{"formula": "NaMg2AlS4", "sg": "I-42m", "case": "(100) surface, 9.0 Å film", "xc": "GGA-PBEsol", "valence band maximum below the vacuum level [eV]": 6.1}
{"formula": "CoTi4Zr", "sg": "P4/mmm", "xc": "MACE-MPA-0 (machine-learned potential)", "polycrystalline shear modulus in the Voigt-Reuss-Hill approximation [GPa]": 34.85, "E_VRH [GPa]": 95.89, "c11 [GPa]": 224.3, "c12 [GPa]": 81.15, "c13 [GPa]": 108.7, "c33 [GPa]": 136.4}
{"formula": "orthorhombic LaTiO3", "sg": "Pnma", "case": "(100) surface, 5.6 Å film", "xc": "PBEsol+DMFT", "max. long-lived d moment (PM state) [μ_B]": 0.340, "largest instantaneous d-shell magnetic moment [μ_B]": 1.324, "quasiparticle mass enhancement": 1.520}
{"formula": "Au6PdMg2", "sg": "C2/m", "case": "(010) slab, 7.9 Å film", "xc": "DFT-LDA", "remark": "doubtful: it includes the strain energy of another functional's geometry", "surface formation energy [J/m^2]": 1.5}
{"formula": "BiYO3", "sg": "R-3", "case": "(0001) slab, 4.9 Å film", "xc": "SevenNet-l3i5 (machine-learned potential)", "surface formation energy [J/m^2]": 1.2}
{"formula": "SrPbSe2", "sg": "R-3m", "xc": "HSE", "calculated energy gap [eV]": 2.1}
{"formula": "LaY2Lu3O9", "sg": "Cm", "case": "neutral Lu vacancy (site 2 of 3), 30-atom cell", "xc": "r²SCAN", "total spin magnetic moment of the cell [μ_B]": 3, "largest single-site spin moment (m_max) [μ_B]": 0.785}
{"formula": "ordered In0.375Al0.625N", "sg": "Cm", "case": "aluminum-site tin (site 4 of 5), 1 in 10", "xc": "r²SCAN", "length of lattice vector a [Å]": 12.13, "cell length b [Å]": 3.275, "lattice constant c [Å]": 11.48, "average distance from the dopant site to its 4 nearest neighbors [Å]": 2.132, "ΔV_atom/V_atom [%]": 2.984}